Calculated properties

Q: What does DFT-r2SCAN give for a freestanding sheet of ordered WS$_{0.5}$Se$_{1.5}$ (+1.6% in-plane uniaxial strain perpendicular to the shortest lattice vector, other dimensions fixed)?
A: The average electron effective mass is 0.31 mₑ.

Q: What does DFT-PBE give for TiSnO4 (Pnc2) (-2.4% uniaxial strain along [010]) (remark: doubtful)?
A: The harmonic mean of the directional hole effective masses is 1.763 mₑ.

Q: What does DFT-PBEsol give for PbBi (P4/mmm) (-3% biaxial strain in the (110) plane, other dimensions held)?
A: The density of states within about 0.2 eV of the Fermi energy is 0.499 states/eV per atom, the average Fermi velocity is 11.76 10⁵ m/s and the average in-plane normal stress (+ tensile, − compressive) is -3.872 GPa.

Q: What does EAM (force field) give for Co$_{10}$Pd$_{5}$Ni (Pm) (remark: without LO-TO splitting)?
A: The highest-frequency Γ mode without LO–TO splitting is 281 cm-1.